DFT results

Crystal	System	Functional	Remark	Result
cation-codoped polar orthorhombic ZrO$_{2}$ containing Sc (12.5% of cation sites) and Ta (12.5% of cation sites)	unstressed, disorder represented by a single Zr$_{24}$Sc$_{4}$Ta$_{4}$O$_{64}$ quasirandom cell	DFT-LDA	not checked against measurements	direction-averaged optical permittivity 5.57
the reaction CH3C* → CH3* + C* on Sc/Si-terminated ScSi(010) (axes c < a < b)	-	harmonic transition-state theory on rev-vdW-DF2	this method missed its lab check on barriers; the program warned about an electronic state	log10 of the reverse rate constant in s⁻¹ at 300 °C, per site at unit coverages 3.0
aqueous oxidation of the Si-Ge bond of SiH-Ge at a corner of a ten-atom cage cut from silicon and capped with H, as on a (111) face, with Si elsewhere (a cluster model of SiGe) by H2O2	with 3 extra water molecules treated explicitly, 1 mol L⁻¹ etchant, oxidation via a multistep mechanism	ωB97M-V/SMD//B3LYP-D4	this method missed its lab check; ωB97M-V's barriers for Ge and SiGe are far above those from measured etch rates	gas-phase electronic term ΔE‡_gas of the Gibbs energy of activation at 25 °C 68.2 kJ/mol; continuum solvation term of the activation Gibbs energy ΔG‡ at 25 °C 19.9 kJ/mol; vibrational zero-point term in the activation Gibbs energy at T = 25 °C -3.3 kJ/mol; thermal enthalpy component of the free energy barrier at 25 °C -0.1 kJ/mol; entropic contribution (−TΔS‡) to the Gibbs free energy of activation at 25 °C 54.6 kJ/mol
polar orthorhombic Hf$_{0.5}$Zr$_{0.5}$O$_{2}$ whose cation sites are 12.5% Y and 6.25% Ti, with 3.12% of the O sites vacant to compensate	zero external stress, single Hf$_{13}$Zr$_{13}$Y$_{4}$Ti$_{2}$O$_{62}$ SQS cell, lowest-lying free (unconstrained) switching path found, 32-f.u. cell	HSE06 on r²SCAN+rVV10 geometries	not checked against measurements	ferroelectric switching barrier 54.4 meV per formula unit
pair of neutral N and Na atoms in vacuum	lowest electronic state found, head-on collision, vs. center-of-mass energy	scalar-relativistic ωB97M-V	not checked against measurements	minimum approach distance at an energy of 1000 eV 0.2771 angstrom; minimum approach distance at an energy of 3000 eV 0.1524 angstrom
pseudomorphic V film on Au(110)	3-ML overlayer	r²SCAN+rVV10	-	work function, φ 4.03 eV; nearest-neighbour distance between first-layer atoms and substrate Au atoms 2.74 angstrom; mean Bader charge per first-layer atom 0.57 e; surface-layer spin moment per atom, magnitude, from Hirshfeld analysis 2.18 μ_B; ε$_{d}$ − E$_{F}$ (top layer) 0.86 eV
gaseous (1,3-cyclohexadiene)(methylcyclopentadienyl)iridium (Ir(MeCp)(chd))	C atom (bonded to H, 2 C and Ir; C-C 1.42 to 1.43 Å, C-Ir 2.27 Å; one of 2 alike), isolated gas-phase molecule	r²SCAN on r²SCAN+rVV10 geometries	-	ground-state q$_{Bader}$(C) -0.15 e; QTAIM charge of C in the presence of the core hole, including the hole's charge -1.24 e
hydroxylated monoclinic HfO2(-111), with 2.3 terminal OH and 2.3 bridging OH per nm²	reaction O-H* + SiMe3(OMe) → O-SiMe3* + MeOH (first ligand exchange), 1.31 nm² cell	rev-vdW-DF2//r²SCAN+rVV10	not checked against measurements	adsorption energy before reaction (negative if bound) -1.10 eV; energy of the separated products relative to the separated reactants 0.07 eV; reaction energy ΔE, separated reactants → separated products, at the most favorable site found -0.43 eV; E(adsorbed products) − E(separated reactants), before desorption -0.91 eV; ΔE$_{des}$ of the gaseous product 0.98 eV
pristine Cu(111)	pentakis(dimethylamido)tantalum adsorbed on a full inhibitor layer of acetylacetone (enol) (bound by Hacac → C5H7O2* + ½ H2; 2.7 per nm²), less one molecule per cell,, surface cell area 1.48 nm²	r²SCAN+rVV10	not checked against measurements	molecular ΔE$_{ads}$ (negative for binding) -1.05 eV
scission of surface-bound Mo(C$_{6}$H$_{6}$)(CO) into surface-bound Mo(C$_{6}$H$_{6}$) and CO on Mo(110) predosed with O to 8.0 atoms/nm²	supercell area of 1.12 nm²	rev-vdW-DF2	this method missed its lab check on clean surfaces' barriers; the barrier may be too high, as the path starts above the reactants' lowest state; the layer rearranges into a higher form than its reference, and a lower one may exist	reverse activation energy relative to the separately adsorbed products 0.55 eV
migration of the N atom deeper into C54-type TiSi$_{2}$ at its Si-terminated (111) surface	axes a < b < c, 1.5 N atoms/nm², from its most stable site on the surface to that up to 2.15 Å deep	BEEF-vdW on rescaled rev-vdW-DF2 geometries	not checked against measurements; the clean surface is partly reconstructed	overall ΔE‡ (no ZPE correction) 1.20 eV
the reaction CH2* → CH* + H* on N-terminated ε-TaN(10-11)	-	harmonic transition-state theory on rev-vdW-DF2	this method missed its lab check on barriers	decadic logarithm of the forward rate coefficient in s⁻¹ at 200 °C 9.6; decadic logarithm of the forward rate coefficient in s⁻¹ at 300 °C 10.2; decadic logarithm of the forward rate coefficient in s⁻¹ at 400 °C 10.6; log10 of the reverse rate constant in s⁻¹ at 300 °C, per site at unit coverages 3.5
HexSH adsorbed on bare Ru(0001)	undissociated, 0.99 molecules/nm²	r²SCAN+rVV10	at best metastable, as a reacted form is lower in r2SCAN+rVV10	shortest bond length between an S atom of the adsorbate and an Ru atom of the surface 2.30 angstrom; largest Δd(S-C) on adsorption 0.030 angstrom; largest Δd(S-H) on adsorption 0.020 angstrom
gas-phase dissociation AlH(nPr)⁺ → Al(nPr) + H⁺	-	ωB97M-V//ωB97X-D3(BJ)	not checked against measurements	0 K dissociation energy 9.27 eV
reaction of adsorbed Hf(NH)Br$_{2}$ to give adsorbed Hf(HBr)NBr on a slab of HfN(100) terminated by Hf/N	-	optB88-vdW//rev-vdW-DF2	the same calculation in rev-vdW-DF2 missed its lab check; the program warned about an electronic state; probably too high; only an estimate, as no saddle converged	reaction barrier measured from the adsorbed reactant 3.18 eV
N_O in amorphous In-Ga-Zn-O (In:Ga:Zn = 2:1:1)	at an O position whose bonds measured 1.83 and 1.88 Å to Ga and 2.12 Å to In before the defect was introduced	DD-PBE0	a learned potential made the glass; not checked against measurements, and a related check on crystals missed; a single hole may be bound too weakly; one site in one model	effective electron–electron correlation energy U -0.20 eV